Calculated properties

A (001)-oriented surface of orthorhombic NiSi (space group Pmmn) (film thickness 9.4 Å) was studied in PBE, where its mean density of states in a window of roughly ±0.2 eV centred on EF equals 0.303 states/eV per atom.